Simulation summary

Q: What does DFT (PBEsol) give for Li8Pb3 in R-3m (r2SCAN structure)?
A: The v$_F$ (Fermi-surface average) is 7.56 ×10⁵ m/s.

Task: estimate the LAK result for PtPb$_4$ intermetallic in P4/nbm (after r2SCAN structural relaxation).
Answer: v$_F$ (Fermi-surface average) 7.24 ×10⁵ m/s

Task: estimate the r²SCAN+SOC result for phi-AgIn$_2$ in I4/mcm (after r2SCAN structural relaxation).
Answer: v$_F$ (Fermi-surface average) 12.9 ×10⁵ m/s

Task: estimate the r²SCAN+SOC result for TaCoB$_2$ (tantalum cobalt boride) in Pnma (r2SCAN cell and atomic positions, with c > a > b).
Answer: v$_F$ (Fermi-surface average) 2.14 ×10⁵ m/s

Task: estimate the LAK result for Y2Zn17 in R-3m (r2SCAN structure).
Answer: v$_F$ (Fermi-surface average) 7.96 ×10⁵ m/s

Task: estimate the r²SCAN+SOC result for Ag$_3$BO$_3$ in R32 (after r2SCAN structural relaxation) (remark: the lattice has imaginary phonons at 295 K in one or more functionals).
Answer: v$_F$ (Fermi-surface average) 3.59 ×10⁵ m/s

Task: estimate the LAK result for Zr$_3$Rh$_5$ intermetallic in Cmcm (r²SCAN geometry, b < c < a setting).
Answer: v$_F$ (Fermi-surface average) 3.91 ×10⁵ m/s

Q: What does r²SCAN+SOC give for LiCu$_2$Sn intermetallic in P6$_3$/mmc (after r2SCAN structural relaxation)?
A: The v$_F$ (Fermi-surface average) is 10.2 ×10⁵ m/s.

Task: estimate the hybrid DFT (HSE06) result for MnP-type PtGe in Pnma (r2SCAN structure, axes b < a < c).
Answer: v$_F$ (Fermi-surface average) 9.11 ×10⁵ m/s

Q: What does r²SCAN+SOC give for Lu$_3$TlC (lutetium thallium carbide) in Pm$\bar{3}$m (after r2SCAN structural relaxation) (remark: its Fermi surface is small, so slight doping could change this greatly)?
A: The v$_F$ (Fermi-surface average) is 3.20 ×10⁵ m/s.

Task: estimate the hybrid DFT (HSE06) result for rock-salt HNi (after r2SCAN structural relaxation).
Answer: v$_F$ (Fermi-surface average) 7.11 ×10⁵ m/s

Task: estimate the r²SCAN+SOC result for SrIr2B2 in Fddd (r2SCAN structure, axes a < b < c).
Answer: v$_F$ (Fermi-surface average) 4.35 ×10⁵ m/s

Q: What does hybrid DFT (HSE06) give for Li$_2$AgPb intermetallic in F$\bar{4}$3m (after r2SCAN structural relaxation)?
A: The v$_F$ (Fermi-surface average) is 11.7 ×10⁵ m/s.

Task: estimate the LAK result for Ta$_2$V$_3$Si (tantalum vanadium silicide) in P6$_3$/mmc (after r2SCAN structural relaxation).
Answer: v$_F$ (Fermi-surface average) 2.75 ×10⁵ m/s

Task: estimate the DFT (PBEsol) result for Rh$_3$Pb$_2$S$_2$ (rhodium lead sulfide) in R$\bar{3}$m (after r2SCAN structural relaxation).
Answer: v$_F$ (Fermi-surface average) 3.66 ×10⁵ m/s

Q: What does hybrid DFT (HSE06) give for rock-salt ScSe (after r2SCAN structural relaxation) (remark: the lattice has imaginary phonons at 295 K in one or more functionals)?
A: The v$_F$ (Fermi-surface average) is 8.47 ×10⁵ m/s.